Formula  Symmetry  Case  Theory  Remark  Result
gas-phase reaction between Ga(C2H5)3 and OH yielding Ga(C2H4)(C2H5)2 and H2O by abstraction  -  -  transition-state theory with Eckart tunneling on PW6B95-D3(BJ)//ωB97X-D3(BJ)  in ωB97M-V at 300 °C it's limited by collisions, so only an upper bound; overstated, as the saddle lies below the reactants  decadic logarithm of the reaction rate constant in cm³ per molecule per second at 100 °C in the high-pressure limit -9.2; decadic logarithm of the reaction rate constant in cm³ per molecule per second at 200 °C in the high-pressure limit -9.2; decadic logarithm of the reaction rate constant in cm³ per molecule per second at 300 °C in the high-pressure limit -9.2; decadic logarithm of the reaction rate constant in cm³ per molecule per second at 400 °C in the high-pressure limit -9.1
Pca2₁ Hf0.5Zr0.5O2:N (9.38% anion-site substitution, 4.69% of O sites vacant for charge compensation)  -  unstressed, disorder represented by a single Hf16Zr16O55N6 quasirandom cell  r2SCAN  not checked against measurements; a more distorted form of the stress-free polar phase is lower  arithmetic mean of the Voigt and Reuss bulk moduli 218 GPa; arithmetic mean of the Voigt and Reuss shear moduli 96 GPa
quartz (SiO2)  #154  O-site N neighboring Si-site P, +1 charge state, S = 1/2, symmetry close to C1  DD-PBE0 on HSE06 geometries  -  total nitrogen spin population 0.88 electrons; total oxygen spin population 0.11 electrons; total phosphorus spin population 0.01 electrons; total silicon spin population 0.00 electrons
gas-phase reaction SeH(SiMe3) → SeH + SiMe3  -  -  PBE0-D3(BJ)  -  bond dissociation energy at 298 K (as an enthalpy) 338.3 kJ mol⁻¹; entropy of reaction at 298 K and 1 bar 144 J/(mol K)
surface reaction RhF4_ads → RhF3_ads + F_ads on single-crystal Rh(111)  -  -  optB88-vdW//rev-vdW-DF2  the same calculation in rev-vdW-DF2 missed its lab check  energy barrier for the surface reaction from the adsorbed initial state 0.69 eV
CH2CO adsorbed on Si-terminated IrSi(011) (axes b < a < c)  -  -  r2SCAN+rVV10//rev-vdW-DF2  the same calculation in rev-vdW-DF2 missed its lab check on binding energies  adsorption Gibbs free energy ΔG_ads(T, p) at T = 200 °C and p = 10 Pa, harmonic approximation -1.02 eV; adsorption Gibbs free energy ΔG_ads(T, p) at T = 300 °C and p = 10 Pa, harmonic approximation -0.74 eV; adsorption Gibbs free energy ΔG_ads(T, p) at T = 400 °C and p = 10 Pa, harmonic approximation -0.45 eV
clean Cu(111) surface  -  reaction Mo(MeCp)(CO)2(NO) → C8H6MoNO3* + H* (by C-H scission; Mo(MeCp)(CO)2(NO) = dicarbonyl(methylcyclopentadienyl)(nitrosyl)molybdenum), slab cell with a surface area of 0.88 nm²  RPBE//r2SCAN+rVV10  not checked against measurements  reaction energy to the adsorbed products, relative to the separated reactants 1.61 eV
gaseous GeF3Cl  -  name: chlorotrifluorogermane  binary-encounter-Bethe (BEB) theory on Hartree-Fock orbitals with an ωB97M-V threshold  not checked against measurements  electron-impact ionization rate constant (Maxwellian EEDF, Te = 2 eV) 3.4e-17 m³/s; electron-impact ionization rate constant (Maxwellian EEDF, Te = 3 eV) 4.7e-16 m³/s; electron-impact ionization rate constant (Maxwellian EEDF, Te = 5 eV) 4.8e-15 m³/s; electron-impact ionization rate constant (Maxwellian EEDF, Te = 10 eV) 3.5e-14 m³/s
a-SiO2 between two Mo(110) contacts (1.8 extra O/nm²)  -  O atom (bonded to 1 Si at 1.64 Å and 2 Mo at 2.15 to 2.16 Å; 1.6 Å into the amorphous SiO2 from the electrode's outer plane) in a stack  LAK ΔSCF on r2SCAN geometries  atoms' shifts narrowly missed their lab check; one small model of the interface; the stack has a lower, rebuilt form; the oxide's binding energies are probably too high  O 1s core-electron binding energy (CEBE) from the Fermi level, with one-line calibration to experiment 531.08 eV
gas-phase reaction GeH3(CF3) → GeH3 + CF3  -  -  r2SCAN-D4//PBE0-D3(BJ)  -  bond dissociation energy at 298 K (as an enthalpy) 294.2 kJ mol⁻¹
gas-phase dissociative ionization e⁻ + BCl2(NEtMe) → BCl(NEtMe) + Cl⁺ + 2 e⁻  -  -  B2GP-PLYP-D3(BJ)//ωB97X-D3(BJ)  not checked against measurements  minimum energy thermochemically required for the reaction at 0 K 17.97 eV
[MoF4(H2O)2]⁰(aq)  -  octahedral, S = 1  ωB97M-V/SMD//B3LYP-D4 with no outer waters  a structure keeps a stray imaginary mode  IAO net charge q(Mo) 1.90 e; mean IAO ligand charge ⟨q(F)⟩ -0.58 e; average intrinsic atomic orbital (IAO) charge per coordinated water molecule 0.22 e; net atomic charge of the most positive H from IAO population analysis 0.451 e; Mo spin population 1.80